Calculated properties

Crystal & Symmetry & Case & Theory & Remark & Result \\
\hline
B2Ta2W & - & film with its surfaces parallel to the (100) planes, ca. 12 Å thick, in the ordered crystal's own setting, outermost Ta sites occupied by Mo & HSE06 & - & electron work function 4.6 eV \\
Ni2MnGa & I4/mmm & (100) surface, 7.5 Å film & PBEsol & - & average nearest-neighbor distance 2.444 Å; vertical distance between the film's topmost and bottommost nuclei 5.794 Å; minimum interatomic distance 2.368 Å \\
GeSb2Te4 & R3m & Mo substituting for Ge, 1 in 4 & r²SCAN+rVV10 & doubtful: the moment doesn't fit the electron count, so bands are partly filled on this k-mesh & total spin moment per cell 3.487 μ_B; highest spin magnetic moment among all atomic sites 2.367 μ_B \\
MgZn3Se4 & P-43m & neutral Zn vacancy, 32-atom cell & PBEsol & doubtful: the moment doesn't fit the electron count, so bands are partly filled on this k-mesh & total spin moment per cell 0.889 μ_B; highest spin magnetic moment among all atomic sites 0.100 μ_B \\